Simulation summary

When the product complex of the gas-phase ligand exchange TaH2Cl3 + AlH3 → TaH3Cl2 + AlH2Cl (singlet) is calculated with PBE0-D3(BJ)//ωB97X-D3(BJ) (remark: not checked against measurements), the enthalpy at 298 K relative to the separated reactants is -170.6 kJ/mol.
When the product complex of the gas-phase abstraction Pt(CH3)3Cp + F → Pt(CH2)(CH3)2Cp + HF (doublet) is calculated with r²SCAN-D4//ωB97X-D3(BJ) (remark: not checked against measurements), the enthalpy at 298 K relative to the separated reactants is -197.1 kJ/mol.
We ran PBE0-D3(BJ)//ωB97X-D3(BJ) on the product complex of the gas-phase ligand exchange TiH2CpCl + SiH4 → TiH3Cp + SiH3Cl (singlet) (remark: not checked against measurements) and found that its enthalpy at 298 K relative to the separated reactants is 46.8 kJ/mol.
We ran PBE0-D3(BJ)//ωB97X-D3(BJ) on the reactant complex of the gas-phase oxidative addition Ir(acac)(CO) + PH3 → IrH(acac)(PH2)(CO) (singlet; acac: acetylacetonate) (remark: not checked against measurements) and found that its enthalpy at 298 K relative to the separated reactants is -255.7 kJ/mol.
When the reactant complex of the gas-phase oxidative addition RhCp + SiHCl3 → RhH(SiCl3)Cp (triplet) is calculated with PBE0-D3(BJ)//ωB97X-D3(BJ) (remark: not checked against measurements), the enthalpy at 298 K relative to the separated reactants is -71.3 kJ/mol.
We ran r²SCAN-D4//ωB97X-D3(BJ) on the reactant complex of the gas-phase protolysis MoHCp2(OH) + H2O → MoCp2(OH)2 + H2 (singlet) (remark: not checked against measurements) and found that its enthalpy at 298 K relative to the separated reactants is -43.7 kJ/mol.
When the product complex (PC) for the ligand exchange SnH₃(CH₃)(g) + AlH₃(g) → SnH₄(g) + AlH₂(CH₃)(g) (singlet) is calculated with ωB97M-V//ωB97X-D3(BJ) (remark: not checked against measurements), the enthalpy at 298 K relative to the separated reactants is -44.1 kJ/mol.
When the gas-phase TiH₃F···AlH₃ adduct formed prior to ligand exchange to TiH₄ and AlH₂F (singlet) is calculated with PW6B95-D3(BJ)//ωB97X-D3(BJ) (remark: not checked against measurements), the enthalpy at 298 K relative to the separated reactants is -154.3 kJ/mol.
When the product complex of the gas-phase protolysis Sc(Me-amd)3 + CH3OH → Sc(Me-amd)2(CH3O) + HMe-amd (singlet; HMe-amd: N,N'-dimethylacetamidine, Me-amd: N,N'-dimethylacetamidinate) is calculated with PBE0-D3(BJ)//ωB97X-D3(BJ) (remark: not checked against measurements), the enthalpy at 298 K relative to the separated reactants is -89.0 kJ/mol.